Task: estimate the r2SCAN result for Be1 Hg3 Te5 Zn1 (space group Pm, No. 6).
Answer: heat of formation -0.3 eV per atom

Q: What does PBEsol give for Cu2NbVO6 (space group R3)?
A: The heat of formation is -1.9 eV per atom.

Task: estimate the r2SCAN result for Al1 Pd2 (space group I4/mmm, No. 139).
Answer: heat of formation -0.8 eV per atom

Task: estimate the HSE06 result for Cd2 Ge2 Sr1 (space group I4/mmm, No. 139) (remark: doubtful: it includes the strain energy of another functional's geometry).
Answer: heat of formation -0.3 eV per atom

Q: What does optPBE-vdW give for RuB (space group I41md) (remark: doubtful: it includes the strain energy of another functional's geometry)?
A: The heat of formation is -0.2 eV per atom.

Q: What does r2SCAN give for Pb1 Se2 (space group Pa-3, No. 205)?
A: The heat of formation is -0.4 eV per atom.

Q: What does rVV10 give for Co2 Se3 Ti1 (space group P21/m, No. 11)?
A: The heat of formation is -0.5 eV per atom.

Task: estimate the PBEsol result for Zn1 Zr5 (space group P4/mmm, No. 123).
Answer: heat of formation -0.1 eV per atom

Task: estimate the r2SCAN result for Co4 Fe4 Ni5 (space group I4/m, No. 87).
Answer: heat of formation -0.1 eV per atom

Q: What does HSE06 give for Ga6 Hf1 Ti5 (space group Immm, No. 71) (remark: doubtful: it includes the strain energy of another functional's geometry)?
A: The heat of formation is -0.5 eV per atom.

Task: estimate the r²SCAN+D3(BJ)+SOC result for ordered Cs0.2Rb0.8I (space group Immm, No. 71) (remark: doubtful: it includes the strain energy of another functional's geometry).
Answer: heat of formation -1.9 eV per atom

Task: estimate the r2SCAN result for chalcopyrite BeGeAs2.
Answer: heat of formation -0.3 eV per atom

Task: estimate the optPBE-vdW result for ordered Cs0.25Rb0.75Au (space group R-3m, No. 166) (remark: doubtful: it includes the strain energy of another functional's geometry).
Answer: heat of formation -0.4 eV per atom

Task: estimate the r2SCAN result for Pb5 S3 Se2 Sn1 Te1 (space group Cm, No. 8).
Answer: heat of formation -0.6 eV per atom

Q: What does PBEsol give for Cu5 Pd4 (space group Immm, No. 71)?
A: The heat of formation is -0.1 eV per atom.

Task: estimate the r²SCAN+rVV10 result for Mo2 Se8 Ta1 W1 (space group Pmm2, No. 25) (remark: doubtful: it includes the strain energy of another functional's geometry).
Answer: heat of formation -0.8 eV per atom

Task: estimate the r2SCAN result for ordered InAs0.4Sb0.6 (space group Imm2, No. 44).
Answer: heat of formation -0.3 eV per atom

Q: What does PET-MAD-S 1.6 (machine-learned potential) give for Bi2 Sb1 Sc6 Se3 (space group C2/m, No. 12)?
A: The heat of formation is -1.4 eV per atom.

Task: estimate the r²SCAN+rVV10 result for Mo2 S1 Se2 Te3 W1 (space group Cm, No. 8).
Answer: heat of formation -0.5 eV per atom

Task: estimate the PBEsol result for Cu3 La2 Pt1 Y2 (space group Pmm2, No. 25).
Answer: heat of formation -0.4 eV per atom

Task: estimate the HSE06 result for Sn1 Ti1 Zr1 (space group P4/nmm, No. 129) (remark: doubtful: it includes the strain energy of another functional's geometry).
Answer: heat of formation -0.5 eV per atom

Task: estimate the PET-OMat-S (machine-learned potential) result for Bi4 Ce3 La1 Ni4 (space group P-43m, No. 215).
Answer: heat of formation -0.6 eV per atom

Task: estimate the PBEsol result for MgCd2Te2Se (space group P1).
Answer: heat of formation -0.6 eV per atom

Task: estimate the PBEsol result for TaVN (space group Cm).
Answer: heat of formation -1.0 eV per atom

Task: estimate the SCAN result for ordered Sn0.5Ge0.5 (space group P63/mmc, No. 194) (remark: doubtful: it includes the strain energy of another functional's geometry).
Answer: heat of formation 0.0 eV per atom

Task: estimate the HSE06 result for Ba1 O8 Pb3 V2 (space group Amm2, No. 38) (remark: doubtful: it includes the strain energy of another functional's geometry).
Answer: heat of formation -1.9 eV per atom

Task: estimate the AM05 result for Pb4SnSe5 (space group Immm) (remark: doubtful: it includes the strain energy of another functional's geometry).
Answer: heat of formation -0.6 eV per atom

Q: What does r2SCAN give for SrMgP2O7 (space group C2)?
A: The heat of formation is -2.9 eV per atom.

Q: What does PET-OMat-S (machine-learned potential) give for Mg1 Sc5 Se6 (space group C2/m, No. 12)?
A: The heat of formation is -1.5 eV per atom.

Task: estimate the PBEsol result for Ir5 Pt1 Sc6 (space group Cmmm, No. 65).
Answer: heat of formation -1.0 eV per atom

Q: What does r²SCAN+SOC give for Ga2 La1 Pt1 (space group Cmcm, No. 63) (remark: doubtful: it includes the strain energy of another functional's geometry)?
A: The heat of formation is -1.0 eV per atom.

Q: What does r2SCAN give for Cd1 Cu2 Se3 Si1 Te1 (space group Cm, No. 8)?
A: The heat of formation is -0.4 eV per atom.